{"formula": "Hf₂Ti₃Al₂C₃", "sg": "R-3m", "xc": "DFT (r2SCAN)", "lattice constant a [Å]": 3.158, "lattice constant c [Å]": 49.44}
{"formula": "MnPt₃Cu", "sg": "Cmcm", "case": "(0 0 1) surface, 3.9 Å film", "xc": "HSE12s", "remark": "not the ground state", "net moment [μB/atom]": 1.10}
{"formula": "SrAgBi", "sg": "F-43m", "case": "(110) surface, 7.5 Å film", "xc": "r2SCAN+D3(BJ)", "surface energy [J/m2]": 0.73}
{"formula": "Zn4Al", "sg": "C2/m", "xc": "DFT (r2SCAN)", "density of states within about 0.4 eV of the Fermi level [states/eV per atom]": 0.285, "shear modulus (Hill average) [GPa]": 14.76, "Young's modulus (Hill average) [GPa]": 41.90, "Poisson's ratio (Hill average)": 0.419, "longitudinal speed of sound in a polycrystal [km/s]": 4.039, "transverse speed of sound in a polycrystal [km/s]": 1.505}